DFT results

We ran HSE06 on an interstitial H defect in the near-interface region of an Al2O3/4H-SiC(0001) stack (5.1 Å into the 4H-SiC from interface 2, the C face, (000-1), of 4H-SiC against Al2O3, bonded to 1 C + 1 Si at charge +1, bonded to 3 Si at charge -1) (remark: one site in one model; a metastable level; this method missed its lab check; includes rebonding) and found that its vertical transition level for charge -1 to 0 above the VBM of 4H-SiC is 0.54 eV, its lattice relaxation energy following the vertical -1 → 0 transition is 0.70 eV and its mass-weighted distortion ΔQ (0/-1) is 4.8 amu^½ Å.
We ran HSE06 on a near-interface V_C at SiO2/4H-SiC(1-100) (5.6 Å into the 4H-SiC from interface 2, at a site bonded to 4 Si) (remark: one site in one model; this method missed its lab check) and found that its vertical transition level for charge +2 to +1 above the VBM of 4H-SiC is 1.97 eV, its lattice relaxation energy following the vertical +2 → +1 transition is 0.42 eV, its vertical transition level for charge +1 to +2 above the VBM of 4H-SiC is 0.95 eV, its lattice relaxation energy following the vertical +1 → +2 transition is 0.59 eV and its mass-weighted distortion ΔQ (+2/+1) is 1.9 amu^½ Å.